Computed values

NaFeGe2O6 (space group C2/c), at 600 K by r2SCAN+U => lattice thermal conductivity κL in the a direction 1.7 W/(m·K), lattice thermal conductivity along the b axis 1.9 W/(m·K), κL along c 2.4 W/(m·K)